Calculated properties

According to r2SCAN meta-GGA, Zr3Al2 in #136 has a bulk modulus of 111 GPa.

According to r2SCAN meta-GGA, Ba10Ru6O31 in #157 has a bulk modulus of 55 GPa.

According to r2SCAN meta-GGA, Mg2PdAg in #225 has a bulk modulus of 87 GPa.

According to r2SCAN meta-GGA, Ge31Si in R-3m has a bulk modulus of 72 GPa.

According to r2SCAN meta-GGA, ordered ZnTe0.5S0.5 in #122 has a bulk modulus of 62 GPa.

According to r2SCAN meta-GGA, ordered CdSe0.5S0.5 in #156 has a bulk modulus of 55 GPa.

According to r²SCAN+U, YCrTeO6 in #163 has a bulk modulus of 162 GPa.

At the r²SCAN+rVV10 level, BiCuTe2 in Pnma shows a bulk modulus of 42 GPa.

At the r2SCAN meta-GGA level, Mg6B11N2 in #166 shows a bulk modulus of 128 GPa.

According to DFT (PBEsol), Ba2Pd2Au in #64 has a bulk modulus of 57 GPa.

At the r2SCAN meta-GGA level, iron germanium telluride (Fe3GeTe2) in #194 shows a bulk modulus of 39 GPa.

At the r²SCAN+rVV10 level, CsW2(NO2)F14 in #2 shows a bulk modulus of 19 GPa.

At the r²SCAN+rVV10 level, Cd2SbI in #122 shows a bulk modulus of 29 GPa.

According to r2SCAN meta-GGA, Na3AuB3H3 in #204 has a bulk modulus of 10 GPa.

At the r2SCAN meta-GGA level, HfTaMo2C4 in R-3m shows a bulk modulus of 319 GPa.

According to r2SCAN meta-GGA, Cu4In2Sn in Cmcm has a bulk modulus of 98 GPa.